DFT results

We ran DFT-PBE on Sc6InAlN8 [Pmmm] (+1.5% uniaxial deformation along [100], cell otherwise fixed) and found that its calculated VBM–CBM gap is 0.50 eV. In the lab, unstrained As2S3 (amorphous) shows an optical gap of 2.3 eV (absorption edge, glass). When arsenic(III) sulfide [P-1] (-1.5% uniaxial strain parallel to [100]) is calculated with DFT (LDA), the calculated VBM–CBM gap is 1.45 eV. When Cs2RbF3 [I4/mmm] is calculated with PBE0@PBE, the calculated VBM–CBM gap is 7.94 eV. We ran DFT-HSE06 on PZO [P4mm] and found that its calculated VBM–CBM gap is 3.16 eV.